Simulation summary

delafossite AgInO2 [R-3m], +0.5% biaxial strain in the (0001) plane / GGA-PBEsol / energy relative to the unstrained cell: 0.370 meV/atom / mean in-plane stress, positive in tension: 0.956 GPa
Ge3Si3N8 [Cc], -1.5% biaxial strain in the (100) plane, other dimensions held / GGA-PBEsol / energy relative to the unstrained cell: 7.997 meV/atom / mean in-plane stress, positive in tension: -7.376 GPa
monoclinic Pb4SSe2Te [No. 8], (100) biaxial strain, ε = -0.75% / GGA-PBEsol / energy relative to the unstrained cell: 0.738 meV/atom / mean in-plane stress, positive in tension: -0.527 GPa
trigonal Cd2MgTe3 [No. 156], (0001) biaxial strain, ε = +2% / GGA-PBEsol / energy relative to the unstrained cell: 5.456 meV/atom / mean in-plane stress, positive in tension: 1.336 GPa